Computed values

We ran r2SCAN, of the electrons alone on ZrZnCu2Te4 [P-42m] and found that its refractive index is 2.817 and its birefringence is 0.057. We ran r2SCAN, of the electrons alone, at long wavelengths on ordered ZnTe0.5S0.5 [I-42d] and found that its refractive index is 2.604 and its birefringence is 0.019. When Pb2B2O5 [P-1] is calculated with r2SCAN, of the electrons alone, at long wavelengths, the refractive index is 2.010 and the birefringence is 0.149. When LiBO2 [C2] is calculated with r2SCAN, of the electrons alone, at long wavelengths, the refractive index is 1.652 and the birefringence is 0.024. When ReScK2O6 [R-3m] is calculated with r2SCAN, of the electrons alone, at long wavelengths, the refractive index is 2.082 and the birefringence is 0.161. We ran r2SCAN, of the electrons alone, at long wavelengths on Ba2LuBiO6 [Fm-3m] and found that its refractive index is 2.140 and its birefringence is 0.000. We ran r2SCAN, of the electrons alone, at long wavelengths on Cu4BaS3 [Cmcm] and found that its refractive index is 3.030 and its birefringence is 0.445. We ran r2SCAN, of the electrons alone, at long wavelengths on zinc blende CuCl and found that its refractive index is 2.121 and its birefringence is 0.000. Experiment gives it a refractive index of 1.93 (cubic). When beta-NbBiO4 is calculated with r2SCAN, of the electrons alone, at long wavelengths, the refractive index is 2.396 and the birefringence is 0.121. When TaAgO3 [R-3c] is calculated with r2SCAN, of the electrons alone, the refractive index is 2.433 and the birefringence is 0.007. We ran r2SCAN, of the electrons alone on AlNaCs2P2 [Ibam] and found that its refractive index is 2.377. We ran r2SCAN, of the electrons alone, at long wavelengths on TiCs2S3 [Cmcm] and found that its refractive index is 2.155 and its birefringence is 0.528. We ran r2SCAN, of the electrons alone on CaZn2P2 [P-3m1] and found that its refractive index is 3.107 and its birefringence is 0.066. We ran r2SCAN, of the electrons alone, at long wavelengths on Sr2HfZrO6 [I4/m] and found that its refractive index is 2.041 and its birefringence is 0.027. When CaLi2GeO4 [I-42m] is calculated with r2SCAN, of the electrons alone, at long wavelengths, the refractive index is 1.767 and the birefringence is 0.012. We ran r2SCAN, of the electrons alone, at long wavelengths on Na2SiN2 [Pbcn] and found that its refractive index is 1.855 and its birefringence is 0.209. When HfNa2F6 [P-3m1] is calculated with r2SCAN, of the electrons alone, at long wavelengths, the refractive index is 1.407 and the birefringence is 0.004. We ran r2SCAN, of the electrons alone, at long wavelengths on KNO2 [Cm] and found that its refractive index is 1.432 and its birefringence is 0.220. When KNO2 (R-3m) is measured, the refractive index is 1.4 (at 589 nm, along c). When KNaTiO3 [C2/c] is calculated with r2SCAN, of the electrons alone, at long wavelengths, the refractive index is 1.767 and the birefringence is 0.235. We ran r2SCAN, of the electrons alone, at long wavelengths on BeBaSiO4 [Cm] and found that its refractive index is 1.680 and its birefringence is 0.025. When K2PtCl4 [P4/mmm] is calculated with r2SCAN, of the electrons alone, the refractive index is 1.632. In experiments on K2PtCl4 (P4/mmm), the refractive index is 1.693 (at 589 nm, in the basal plane). We ran r2SCAN, of the electrons alone, at long wavelengths on AlNaO2 [Pbca] and found that its refractive index is 1.590 and its birefringence is 0.001. Experiment gives AlNaO2 (Pna21) a refractive index of 1.566 (at 589 nm). We ran r2SCAN, of the electrons alone, at long wavelengths on Ga4GeSiS2 [I-4] and found that its refractive index is 3.262 and its birefringence is 0.139. We ran r2SCAN, of the electrons alone, at long wavelengths on CdZn(SeCN)4 [I-4] and found that its refractive index is 1.848 and its birefringence is 0.073.